[r2SCAN meta-GGA] B on Ti's site in amorphous Ti35Al15N50, mean over sites (remark: not checked against measurements; a learned potential made the glass; some hops differ from the host atom's; only 2 sites gave a value; sites were chosen for an easy hop of the host's atom): binding energy to a neighboring Ti vacancy (positive = attractive) = 0.42 eV
[RPBE on r²SCAN geometries] Nb_Ti in a-Ti38B25N37, averaged over the different sites (remark: not checked against measurements; a learned potential made the glass; sites were chosen for an easy hop of the host's atom): binding energy to a neighboring Ti vacancy (positive = attractive) = -0.02 eV